Computed values

InAl4PAs4 (R3m), +1.5% uniaxial strain along [0001]
functional: DFT-r2SCAN
elastic strain energy: 2.189 meV/atom
uniaxial stress (tension positive): 1.997 GPa

CdHgS2 (C2)
functional: r2SCAN+D3(BJ)
volume per atom: 22.1 Å3/atom

ordered Hf₀.₅Ti₀.₅V₂ (F4̄3m)
functional: DFT-HSE06
formation energy from the elements: 0.12 eV atom⁻¹

ZrTiSi (Ima2)
functional: DFT-HSE06
calculated bandgap energy: 0.00 eV

CoAlO₃ (R3̄), on the lattice of TiAlO3
functional: PET-OMat-S (machine-learned potential)
remark: without LO-TO splitting
highest phonon wavenumber at q = 0 (without LO–TO splitting): 556 cm^-1

Sr₃Cu₂O₅ (Immm)
functional: vdW-DF2
volume per atom: 15.2 Å3/atom

Si₅Sn (P3m1)
functional: LAK
volume per atom: 22.9 Å3/atom

PtAu₃ (C2/m)
functional: DFT-r2SCAN
lowest zone-centre optic mode frequency (negative when imaginary): 61.67 cm^-1

silicon ditelluride (I4̄2d), +1.6% uniaxial strain along [001]
functional: DFT-PBEsol
remark: without LO-TO splitting
highest phonon wavenumber at q = 0 (without LO–TO splitting): 373 cm^-1

AgCuSb (P4/nmm)
functional: DFT-r2SCAN
average DOS within approximately ±0.4 eV of the Fermi level: 0.300 states/eV per atom

ordered Mg₀.₂Cd₀.₈Se (R3m), +2.4% biaxial strain in the (0001) plane
functional: DFT (LDA)
elastic strain energy: 8.719 meV/atom
avg. in-plane stress (+ = tension): 2.096 GPa

K₂NaRhH₆ (P3̄m1)
functional: DFT-r2SCAN
static k value: 5.6

ordered ZnSe₀.₇₅Te₀.₂₅ (I4̄2m)
functional: r2SCAN+D4
average high-frequency dielectric constant: 6.805
n_∞ (orientational average): 2.609

ZrNbN₂ (P4/mmm)
functional: rev-vdW-DF2
average DOS within approximately ±0.4 eV of the Fermi level: 0.445 states/eV per atom

Nb₂W₅ (R3̄m)
functional: DFT-PBEsol
lowest zone-centre optic mode frequency (negative when imaginary): 135.8 cm^-1
phonon-limited basal-plane resistivity at room temperature: 4.121 uOhm cm
phonon-limited electrical resistivity ρ_c at room temperature: 4.740 uOhm cm
electron-phonon mass enhancement parameter λ: 0.197
electron MFP at room temperature: 22.30 nm

Rb₂Pd₃Se₄ (Fmmm)
functional: DFT-PBEsol
bulk modulus: 21 GPa

Mg3Cd2HgTe6 (P3m1)
functional: DFT-r2SCAN
calculated min. direct gap: 0.949 eV

CsMg₃ZnPAs₂ (Pmm2)
functional: SCAN0
calculated min. direct gap: 2.663 eV

InGa₅Sb₆ (P3m1)
functional: r2SCAN+D4
volume per atom: 29.5 Å3/atom

Ti₂V₂C₃ (I4/mmm)
functional: PET-OMat-S (machine-learned potential)
volume per atom: 10.8 Å3/atom

InSiTe2S (C2)
functional: Hartree-Fock
calculated min. direct gap: 6.776 eV

MnP-type tungsten monophosphide (Pnma), +4.5% biaxial strain in the (001) plane, other dimensions held
functional: DFT-PBEsol
lowest zone-centre optic mode frequency (negative when imaginary): 108.3 cm^-1

BaSrCdB2O6 (Cm)
functional: WC
remark: doubtful: it includes the strain energy of another functional's geometry
mixing enthalpy with respect to C2/m Ba₂CdB₂O₆ and C2/m Sr₂CdB₂O₆: 8.985 meV/atom

Rb₂NaInI₄ (P2/m), -0.75% biaxial strain in the (100) plane
functional: r2SCAN+D3(BJ)-ATM
average high-frequency dielectric constant: 3.415
n_∞ (orientational average): 1.848

Ca4AsSeSCl (I-4m2), -0.5% uniaxial strain along [100]
functional: PET-MAD-S 1.6 (machine-learned potential)
volume per atom: 25.2 Å3/atom

ordered Cs₀.₅Rb₀.₅NaTiO₃ (Amm2), +1.2% uniaxial strain along [100]
functional: DFT-PBEsol
elastic strain energy: 1.324 meV/atom
uniaxial stress (tension positive): 2.327 GPa

TaMoS₃Te (P3m1)
functional: r2SCAN+rVV10
remark: doubtful: a missing or small moment may come from starting with too little spin, or none
average DOS within approximately ±0.2 eV of the Fermi level: 0.686 states/eV per atom
maximum atom-resolved spin moment: 0.000 μ_B

Sr2Cr2OSe2F2 (I4/mmm), at 12 GPa
functional: PET-OMat-S (machine-learned potential)
remark: without LO-TO splitting
highest phonon wavenumber at q = 0 (without LO–TO splitting): 552 cm^-1

dicopper trioxide (Fdd2)
functional: DFT-PBEsol
bulk modulus: 109 GPa

barium cuprate (Cmmm)
functional: DFT-HSE06
calculated bandgap energy: 0.00 eV

barium trisulfide (Aea2)
functional: PET-OMAD-S (machine-learned potential)
lowest zone-centre optic mode frequency (negative when imaginary): 60.58 cm^-1

chromium monoxide (P4₂/mmc)
functional: rev-vdW-DF2
remark: not the ground state
net magnetization: 1.59 Bohr magnetons per atom